{"compound": "platinum", "space_group": "Im-3m, #229", "method": "CHGNet 0.3.0 (machine-learned potential)", "structural energy difference ΔE relative to the fcc phase [meV per atom]": 63.85}
{"compound": "hexagonal close-packed nickel", "method": "WC", "remark": "doubtful: it includes the strain energy of another functional's geometry", "structural energy difference ΔE relative to the fcc phase [meV per atom]": 29.36}
{"compound": "Ag", "space_group": "Im-3m", "method": "r2SCAN meta-GGA", "remark": "doubtful", "structural energy difference ΔE relative to the fcc phase [meV per atom]": 24.77}
{"compound": "body-centered cubic aluminium", "method": "EAM (force field)", "structural energy difference ΔE relative to the fcc phase [meV per atom]": 105.5}